Computed values

[r²SCAN] zircon-type gadolinium vanadate: magnetization M = 1.2 μB/atom
[r²SCAN] TiAlMo₁₂ (P2/m), pressure: 12 GPa: atomic volume = 15 Å³ per atom
[r²SCAN] Li₄SnS₄ (lithium orthothiostannate) (I4̄2m): bulk modulus B = 23 GPa
[GGA-PBEsol] Hf₅MoRu₄ (P4/mmm): lowest ω_opt(Γ) (< 0 if imaginary) = 49.03 cm-1